DFT results

We ran PBEsol on a Pb substitutional on Sn (Pb_Sn) in Ni2AuSn (space group I4/mmm) (1 in 8) and found that its substitution energy is 1.1 eV.